DFT results

Crystal	Space group	System	Functional	Result
Hf1 La1 O5 Sb1	P2₁/c	-	r2SCAN+rVV10	magnetic moment per atom 0.0 μ_B/atom
N1 Zr3 (213̄1) surface	P6₃22	-	DFT-r2SCAN	surface energy per unit area 2.1 J/m2
C1 Os3 Zr5	P4/mmm	-	DFT-r2SCAN	bulk elastic modulus 198 GPa
KCdAs	Pnma	-	DFT-r2SCAN	shear modulus of elasticity 23 GPa; E 58 GPa
Pd2CdPb	Fm-3m	-	r2SCAN+rVV10	formation enthalpy -0.3 eV atom⁻¹
HfMn	C2/m	-	DFT-r2SCAN	density ρ 11.09 g/cc; E_coh per atom 4.88 eV atom⁻¹; N(EF) 0.813 per eV per atom
Al6 Ba3 La6 O35 Re4 Sr6	C2/m	-	DFT-r2SCAN	bulk elastic modulus 165 GPa
Fe1 O5 Pd1 Sb1	P2₁/c	-	r2SCAN+U+rVV10	volume per atom 12 Å^3/atom
Fe4 S3	P1̄	-	r2SCAN+rVV10	calculated bandgap energy 0.8 eV
MoGe4P4	P-1	-	r2SCAN+rVV10	magnetic moment per atom 0.0 μ_B/atom
Tc4 Th1 U1	F4̄3m	-	DFT-r2SCAN	formation enthalpy 0.0 eV atom⁻¹
MgSc2S4	Imma	-	DFT-r2SCAN	magnetic moment per atom 0.0 μ_B/atom
CoAlO3	Fddd	no spin	r2SCAN+U	formation enthalpy -2.2 eV atom⁻¹
Ge3 Se7	C2	-	r2SCAN+rVV10	volume per atom 27 Å^3/atom
B2 Lu1 Ru3 (101̄0) surface	P6/mmm	-	DFT-r2SCAN	surface energy per unit area 2.3 J/m2
Li3 Sb1 Te4 Ti3	R3m	double counting: fixed, bands: r2scan, kelvin: 600	r2SCAN+DMFT at 600 K with a fixed double counting	percentage of magnetic-ion-derived states at the poorer edge of the DMFT gap Eg, reported as 0 if Eg is zero or set by a wide band 0.00 %
Be1 Nb1 O4 Rb1	Pna2₁	-	DFT-HSE06	calculated smallest direct band-gap energy Eg,dir 6.18 eV
MgPd5P4	P2/c	-	r2SCAN+rVV10	volume per atom 16 Å^3/atom
As4 Ba3 Hg2 Mn4	C2/m	-	DFT-r2SCAN	largest site-resolved magnetic moment 3.92 μB; saturation magnetisation μ_0M_s 0.00 T; Fermi-level spin polarization magnitude 0.00 %; energy of the lowest non-ferromagnetic order relative to the ferromagnetic state -375 meV per magnetic atom
Mn1 N1 Ti2	P6₃/mmc	-	DFT-r2SCAN	volume per atom 13 Å^3/atom
CuInXeBr4	C2/c	-	r2SCAN+rVV10	formation enthalpy -0.7 eV atom⁻¹
Co1 Mn3 Ru4	P6₃/mmc	-	DFT-r2SCAN	formation enthalpy 0.0 eV atom⁻¹
B4 Be4 H21 Li1	P4̄	-	DFT-r2SCAN	formation enthalpy -0.2 eV atom⁻¹
Ta6Co6Si	Cm	-	DFT-r2SCAN	calculated bandgap energy 0.0 eV